compound  method  remark  W_sep [J m⁻²]
the Σ5 (210)[001] symmetric tilt grain boundary in fcc Cu  RPBE  not checked against measurements  1.99
symmetrical tilt grain boundary (30-34)[1-210] in hcp ruthenium  RPBE  not checked against measurements  4.01